Calculated properties

[HSE06 ΔSCF on r2SCAN+rVV10 geometries] α-cristobalite SiO2(101) surface with 4.9 single silanol groups per nm², C atom (in CH5InN; bonded to 3 H and In) of the adsorbed product of the step O-InMe2* + NH3 → O-InMe(NH2)* + CH4 (earlier: InMe3 binds at O-H and loses Me as CH4), coverage = 0.61/nm2 (remark: not checked against measurements; the product may have lower forms): shift in carbon 1s binding energy from that of carbon bonded to 3 H and In in trimethylindium vapour = 0.76 eV
[r2SCAN ΔSCF on r2SCAN+rVV10 geometries] hydroxylated β-Ga2O3(010), with 5.8 terminal OH and 5.8 bridging OH per nm², N atom (in H3N2; bonded to 2 H and N; accepting an H bond from O, donating an H bond to O) of the adsorbed product of the step OH* + N2H4 → NHNH2* + H2O, coverage 0.73 per nm² (remark: its lab check passed, but had no case like this; the product may have lower forms): BE(N 1s) relative to E_vac of the surface prior to adsorption (single-line experimental calibration) = 404.70 eV
[HSE06 hybrid DFT] N on O's site near the interface of amorphous SiO2 on amorphous InGaZnO4, 5.5 Å into the amorphous SiO2 from interface 1, at a site bonded to 2 Si (remark: one site in one model): total spin magnetic moment (q = +3) = 2 Bohr magnetons, closest-neighbor bond length of the N atom, to O, charge state +3 = 1.233 Å, IAO charge of the N atom, charge state +3 = 0.00 e, max. Hirshfeld spin per atom (N, q = +3) = 1.23 Bohr magnetons
[HSE06 on r2SCAN geometries] amorphous indium gallium oxide with an atomic In:Ga ratio of 3:1, Ga atom (bonded to 6 O; 2.60 Å from the defect) at interstitial H (charge +1; as a hydroxyl; nearest metals In at 2.6 Å, Ga at 2.6 Å, Ga at 2.7 Å, In at 2.9 Å and In at 2.9 Å) (remark: such values missed their lab check; a learned potential made the glass): ⁷¹Ga C_Q = 15.0 MHz